First-principles data

Q: What does ωB97M-V//r2SCAN+rVV10 give for tricarbonyl(trimethylenemethane)ruthenium adsorbed on a full inhibitor layer of butanethiol (bound by BuSH → C4H9S* + H*; 0.8 per nm²) on bare a-HfO2 (1.19 nm² cell) (remark: not checked against measurements; one patch of a glass that a learned potential made)?
A: The molecular adsorption energy (negative if bound) is -1.18 eV.

Q: What does optB88-vdW//r2SCAN+rVV10 give for H2 adsorbed on a full inhibitor layer of pyrrole (bound by pyrrole → C4H4N* + ½ H2; 3.9 per nm²) on clean TiN (100) facet (1.78 nm² cell) (remark: r2SCAN+rVV10 missed its lab check on layers' densities and losses; includes a rearrangement of the surface)?
A: The molecular adsorption energy (negative if bound) is -0.12 eV.